First-principles data

Task: estimate the r²SCAN+rVV10 with HSE06 band edges result for interstitial S in AlPS4 (space group P-42c).
Answer: (+1/0) level relative to the valence band maximum 0.43 eV, (+1/0) level's depth below the conduction band minimum 3.30 eV, (0/-2) level relative to the valence band maximum 2.85 eV and (0/-2) level's depth below the conduction band minimum 0.88 eV

Task: estimate the PBE0 result for Sc on Hf's site next to Y on Hf's site in monoclinic HfO2 (space group P21/c) (remark: the host may rearrange around Sc_Hf–Y_Hf(+2); the host may rearrange around Sc_Hf–Y_Hf(+1)).
Answer: (+2/+1) level relative to the valence band maximum 0.54 eV

Task: estimate the DFT-HSE06 result for Ge on Zn's site in LiNbO3-type ZnGeO3 (space group R3c) (remark: further charges may be stable).
Answer: (+2/+1) level relative to the valence band maximum 3.63 eV, (+2/+1) level's depth below the conduction band minimum 0.05 eV, (+1/0) level relative to the valence band maximum 3.67 eV and (+1/0) level's depth below the conduction band minimum 0.01 eV

Q: What does DFT-HSE06 give for the point defect V_Si in 4H-SiC (on the 2a site, fractional coordinates 0, 0, 0)?
A: The (-3/-4) level relative to the valence band maximum is 3.12 eV and the (-3/-4) level's depth below the conduction band minimum is 0.02 eV.

Q: What does DD-RSH-CAM give for Mg on Sn's site in MgSnP2 (space group I-42d) (remark: further charges may be stable)?
A: The (-1/-2) level relative to the valence band maximum is 0.75 eV and the (-1/-2) level's depth below the conduction band minimum is 1.50 eV.

Task: estimate the DD-RSH-CAM result for the point defect N_i in rutile TiO2.
Answer: (-1/-3) level relative to the valence band maximum 3.27 eV and (-1/-3) level's depth below the conduction band minimum 0.80 eV

Task: estimate the r²SCAN with HSE06 band edges result for Zr on Y's site in YSi3N5 (space group P212121).
Answer: (-2/-3) level relative to the valence band maximum 4.76 eV and (-2/-3) level's depth below the conduction band minimum 0.38 eV

Task: estimate the DD-RSH-CAM result for the point defect Li_Zn in ordered Cd0.5Zn0.5Te (space group No. 122).
Answer: (+1/0) level relative to the valence band maximum 0.02 eV, (+1/0) level's depth below the conduction band minimum 2.29 eV, (0/-1) level relative to the valence band maximum 0.05 eV and (0/-1) level's depth below the conduction band minimum 2.25 eV

Q: What does r²SCAN with HSE06 band edges give for the point defect O_i in La2MoO6 (space group No. 142)?
A: The (+2/+1) level relative to the valence band maximum is 0.90 eV, the (+2/+1) level's depth below the conduction band minimum is 3.10 eV, the (+1/0) level relative to the valence band maximum is 0.96 eV, the (+1/0) level's depth below the conduction band minimum is 3.04 eV, the (0/-2) level relative to the valence band maximum is 2.19 eV and the (0/-2) level's depth below the conduction band minimum is 1.81 eV.

Q: What does DFT-HSE06 give for Te vacancy in Cu2MgSiTe4 (space group I-42m) (remark: further charges may be stable)?
A: The (+2/+1) level relative to the valence band maximum is 0.08 eV, the (+2/+1) level's depth below the conduction band minimum is 1.48 eV, the (+1/0) level relative to the valence band maximum is 0.22 eV and the (+1/0) level's depth below the conduction band minimum is 1.34 eV.

Task: estimate the DFT-HSE06 result for the point defect H_i in enargite-type Cu3PS4 (remark: further charges may be stable).
Answer: (+1/-1) level relative to the valence band maximum 0.63 eV and (+1/-1) level's depth below the conduction band minimum 1.61 eV

Task: estimate the DD-RSH-CAM result for the point defect V_Cs in CsK2Ho(PO4)2 (space group No. 164) (remark: further charges may be stable; 4f levels left out).
Answer: (0/-1) level relative to the valence band maximum 2.38 eV and (0/-1) level's depth below the conduction band minimum 6.90 eV

Task: estimate the DFT-HSE06 result for W vacancy in AlWO4 (space group C2/m).
Answer: (+2/-2) level relative to the valence band maximum 1.37 eV and (+2/-2) level's depth below the conduction band minimum 0.97 eV

Q: What does DFT-HSE06 give for the point defect V_La in La2CuGaSe5 (space group No. 36) (on the 4a site, fractional coordinates 0, 0.13, 0.38)?
A: The (-2/-3) level relative to the valence band maximum is 0.58 eV and the (-2/-3) level's depth below the conduction band minimum is 0.82 eV.

Q: What does r²SCAN with HSE06 band edges give for the point defect F_S in ordered AgAlSe1.5S0.5 (space group No. 5)?
A: The (+1/-1) level relative to the valence band maximum is 1.75 eV and the (+1/-1) level's depth below the conduction band minimum is 0.76 eV.

Q: What does r²SCAN with HSE06 band edges give for interstitial Zn in ZnV2O6 (space group Pbcn)?
A: The (+2/+1) level relative to the valence band maximum is 2.81 eV and the (+2/+1) level's depth below the conduction band minimum is 0.69 eV.